crystal  symmetry  method  result
hexagonal ZrHf2Sc6  P-6m2  DFT (r2SCAN)  mean Bader charge (Sc) 0.67 e; mean Bader charge (Hf) -1.33 e; mean Bader charge (Zr) -1.23 e
Cs3NbSe4  Pnma  r2SCAN+rVV10  mean Bader charge (Cs) 0.80 e; mean Bader charge (Nb) 1.70 e; mean Bader charge (Se) -1.02 e